Computed values

Compound	Space group	Case	Method	m_La, lowest-energy state [μ_B]	Ground-state relaxation volume [Å³]	Shortest La-Zr distance in the lowest-energy state [Å]
Zr	P6₃/mmc	vacancy-mediated migration of La, substituting for Zr, as a complex with a vacant Zr site	r²SCAN	0	-2.1	3.08